According to LDA on PBEsol geometries, a random distribution of Ru on the Al sublattice of Al (Fm-3m, no. 225) (defect-to-lattice-site ratio 5.8:100) has a density of states at the Fermi level of 0.39 states/(eV atom).

According to ωB97M-V/SMD//B3LYP-D4 with 12 explicit outer waters, the aqueous equilibrium [TaO(OH)4(H2O)]⁻ + C2H6O2 ⇌ [Ta(C2H4O2)(OH)4]⁻ + 2 H2O (ligand, in any protonation state: ethylene glycol) (remark: not checked against measurements, and ωB97M-V/SMD's mean absolute error on binding constants is 2.5 log units) has a log10 of the equilibrium constant at 25 °C of 4.8 and a standard Gibbs energy of reaction at 25 °C of -27.5 kJ/mol.

According to rev-vdW-DF2, a Bi monomer on bare TiC(100) (remark: the same calculation in r2SCAN+rVV10 missed its lab check on metal adatoms) has an adsorption energy from the free atom (negative if bound) of -2.552 eV.

At the rev-vdW-DF2 level, IrCp adsorbed on Ir(100) shows a net Bader charge on the adsorbate of 0.28 e, a work function change on adsorption (one adsorbate per 1.19 nm²) of -1.14 eV and a highest harmonic wavenumber of the adsorbate of 3164 cm-1.

At the r²SCAN+rVV10 level, the reaction N-H* + GaCl3 → N-GaCl2* + HCl (first ligand exchange) on GaN(10-10), with one NH2 on each top Ga and one H on each top N (0.99 nm² cell) shows a highest occupied level of the slab (before the step, relative to vacuum) of -5.08 eV, a lowest unoccupied level of the slab (before the step, relative to vacuum) of -2.52 eV, a highest occupied level of the slab (after the step, with any gaseous product gone, relative to vacuum) of -6.46 eV and a lowest unoccupied level of the slab (after the step, with any gaseous product gone, relative to vacuum) of -3.89 eV.

According to HSE06 on r²SCAN geometries, an In atom (bonded to 5 O and 1 H; to 5 O without the defect; 2.22 Å from the defect) at an O vacancy holding one H (charge -1; as H on metal; the missing O was bonded to 2 In, 1 Ga and 1 Zn; nearest metals Ga at 1.9 Å, Zn at 2.1 Å, In at 2.2 Å, In at 2.4 Å and In at 3.6 Å) in amorphous oxide with a metal composition of In:Ga:Zn = 3:2:1 (remark: such values missed their lab check, which had only other elements; a learned potential made the glass; it may ionize in a larger cell; metals trap two of the electrons, and in HSE06 such forms are almost never as stable as charge +1) has a quadrupole coupling C_Q of ¹¹⁵In of -309 MHz.

At the HSE06-D3(BJ)//r²SCAN+rVV10 level, the reaction Ge-H* + Ti(OiPr)4 → Ge-OiPr* + TiH(OiPr)3 (ligand's swap with surface hydrogen) on Ge(100)-(2×1) with H-Ge-Ge-H surface dimers (A = 1.28 nm² per surface cell) (remark: not checked against measurements) shows an adsorption energy before reaction (negative if bound) of -0.98 eV, a reaction energy (from the separated reactants to the separated products) of 1.26 eV, a reaction energy (from the separated reactants to the separated products, at the best site found) of 1.13 eV, a reaction energy (from the separated reactants to the adsorbed products, before desorption) of 0.21 eV and a desorption energy of the gaseous product of 1.05 eV.

According to DFT-HSE06, the Y-P pair (Y_Ge–P_Ge) in alpha-quartz GeO2 (P3121, no. 152) (charge +1, spin 1/2, about C1 symmetry, nucleus: O with 1 Ge at 1.71 Å and 1 Y at 2.06 Å, 2.87 Å from the atom with the most spin) (remark: a lower, rearranged state exists) has a principal ¹⁷O hyperfine value (smallest in size) of -1.89 MHz, a principal ¹⁷O hyperfine value (middle in size) of -2.03 MHz, a principal ¹⁷O hyperfine value (largest in size) of -24.8 MHz and a core-polarization part of the isotropic ¹⁷O hyperfine coupling of 6.30 MHz.

At the DFT-r2SCAN level, an In atom (bonded to 5 O; 3.90 Å from the defect) at interstitial H (charge -1; as a hydroxyl; nearest metals In at 2.7 Å, In at 2.8 Å, In at 2.9 Å, In at 3.2 Å and In at 3.7 Å) in amorphous In2O3 (remark: not checked against measurements; a learned potential made the glass; metals trap two of the electrons, and in HSE06 such forms are almost never as stable as charge +1; without the cell's charged background, about 0.2 eV higher per unit of positive charge; with the core hole its sign may differ) shows an initial-state In 1s binding-energy shift (relative to its element's mean in the defect-free film) of 0.00 eV and an initial-state In 1s binding-energy shift (relative to the same atom without the defect) of 0.01 eV.

At the r²SCAN+rVV10//rev-vdW-DF2 level, the reaction SiCl3I* → SiCl3* + I* on Si-terminated Mo5Si3(110) (remark: the same calculation in rev-vdW-DF2 missed its lab check) shows an activation barrier from the adsorbed reactant of 0.34 eV and an energy of the transition state relative to the gas-phase reactant of -0.31 eV.

At the DFT-r2SCAN level, ZnTe (F-43m) with As on 3.12% of the Te sites (5.6×10²⁰ cm⁻³) (periodic array of neutral dopants, at the undoped r2SCAN+rVV10 lattice, no spin-orbit coupling) (remark: not checked against measurements) shows a Fermi level below the valence band edge (undoped host with as many holes in jellium) of 0.160 eV.

At the rev-vdW-DF2 level, the band of the bend of OH bonded to Si (mixed with the Si-O stretch of OH bonded to Si; one mode per cell) at the reacting site before the step O-HfBr3* + H2S → O-HfBr2(SH)* + HBr (earlier: HfBr4 binds at O-H and loses Br as HBr) on alpha-cristobalite SiO2 (101) surface carrying 4.9 × 10¹⁴ single silanols/cm² (in-plane cell area of 1.6 nm²) (remark: not checked against measurements) shows an infrared intensity (per cell, field normal to the surface) of 44 km/mol.

At the DFT-r2SCAN level, the Li-Cl pair (Li_Zn–Cl_Se) in zinc blende ZnSe (F-43m, no. 216) (charge 0, atom: Cl with 1 Li at 2.46 Å and 3 Zn at 2.57 to 2.58 Å, part of the defect) shows a Bader charge of Cl (ground state) of -0.71 e.

According to DFT-PBEsol, Mo on Nb's site in Nb (Im-3m) (remark: this method makes the host too soft in shear; this method missed its lab check) has a slope of the formation energy with tensile biaxial strain in the (110) plane of 14 meV/% and a slope of the formation energy with tensile strain under uniaxial stress along [100] of 9 meV/%.

At the DFT-PBEsol level, a substitutional Ta impurity at the Al site in cubic AlP (charge state +2) (remark: from a small supercell, whose images affect the defect strongly) shows a distance from Ta to P (the 4 nearest P) of 2.39 Å and a stretching force constant between Ta and P (the 4 nearest P) of 11.3 eV/Å².

At the r²SCAN molecular dynamics level, the recoil ejection of Al from the surface of AlN(10-10), with one F on each top Al and one H on each top N (kick along the outward normal to the Al atom, which has 4 Al-N bonds to the surface and lies 2.45 Å below the highest atom, 0.93 nm² cell at 0 K, one trajectory after a recoil of 23.61 eV) shows a kinetic energy of the Al along the normal (at 91.17 fs) of 2.77 eV.

According to HSE06-D3(BJ)//r²SCAN+rVV10, the reaction Si(SiH3)4(g) → Si(SiH3)3* + SiH3* (dissociative adsorption) at neighbouring atoms of two dimers in one row (bare Si and bare Si) on otherwise H-passivated Si(001)-2×1 surface (A = 2.36 nm² per surface cell) (remark: not checked against measurements) has an adsorption energy before reaction (negative if bound) of -0.94 eV and a reaction energy (from the separated reactants to the product) of -3.25 eV.

At the r²SCAN on HSE06 geometries level, Y on Hf's site in HfZrO4 (Pc) (polar orthorhombic phase, Hf and Zr in alternate (001) planes, charge +1, spin 1, about C1 symmetry, nucleus: Hf with 7 O at 2.01 to 2.20 Å, 2.2 Å from the atom with the most spin) (remark: a lower, rearranged state exists; the defect's images may have set the spin's place) shows a net spin on the atom (in its Voronoi cell) of -0.021 electrons.

At the HISS level, V_Al near the interfaces of Si3N4 on polar-terminated Al0.25Ga0.75N (5.8 Å into the Al0.25Ga0.75N from interface 1, the metal face, (0001), of Al0.25Ga0.75N against Si3N4, at a site bonded to 4 N, Fermi level at the VBM of Al0.25Ga0.75N, against fcc Al) (remark: one site in one model; not converged with the cell's size; a hybrid's energy for a metal is a doubtful reference; not checked against measurements) shows a formation energy (charge -3) of 16.70 eV.

At the rev-vdW-DF2 level, the band of the Si-H stretch of SiH bonded to three Rh (one mode per cell) at the reacting site before the step SiH3* → SiH2* + H* (earlier: SiH4 dissociates at its bond to H) on Rh(111) (clean) (in-plane cell area of 1.0 nm²) (remark: such values missed their lab check in r2SCAN+rVV10; two H had left the Si atom beforehand, which the equation doesn't show) shows a harmonic wavenumber of 2095 cm-1.

At the PBEsol on HSE06 geometries level, the N-F pair (N_O–F_O) in zircon-type ZrSiO4 (charge +1, spin 1/2, about Cs symmetry, nucleus: O with 1 Si at 1.63 Å and 2 Zr at 2.12 to 2.33 Å, 2.99 Å from the atom with the most spin, mean of 2 alike) shows an isotropic ¹⁷O hyperfine coupling a of -3.03 MHz, an axial ¹⁷O hyperfine coupling b (A∥ = a + 2b) of -2.78 MHz, a quadrupole coupling eQVzz/h of ¹⁷O of -2.59 MHz and a net spin on the atom (in its Voronoi cell) of 0.017 electrons.

According to rev-vdW-DF2, the Ni(PF3)4* → Ni(PF3)3* + PF3* step on a mixed Al/Ni-terminated NiAl(110) slab carrying 11.0 co-adsorbed H per nm² (in-plane cell area 1.64 nm²) has a Ni-P distance in the transition state (breaking bond) of 3.50 Å, a magnitude of the transition state's imaginary frequency (rigid slab) of 34 cm-1, a net Bader charge on the adsorbate in the transition state of -0.14 e and a zero-point correction to the forward barrier of -0.06 eV.

At the HSE06 on r²SCAN+rVV10 geometries level, monoclinic HfO2 (P21/c) with La on 6.25% of its metal sites, 1.56% of its O sites vacant as charge compensation and an extra 1.56% vacant without it (relaxed lattice parameters and positions (zero stress), one Hf30La2O62 SQS, no configurational averaging) (remark: not checked against measurements) shows a calculated band gap (counting any defect levels) of 1.27 eV.

At the rev-vdW-DF2//r²SCAN+rVV10 level, the ligand transfer F* + Sn(acac)2 → acac* + SnF(acac), which hands acac to a top Hf atom (originally bonded to 5 F and 1 O) on F-covered amorphous HfO2 (6.7 F atoms/nm²) (surface area of 1.19 nm² per cell) (remark: not checked against measurements; one patch of a glass that a learned potential made; the surface is metastable, as it has a lower form) shows an energy of the most strongly bound state found (relative to the separated reactants) of -2.16 eV and a reaction energy (from the most strongly bound state found to the separated products) of 1.57 eV.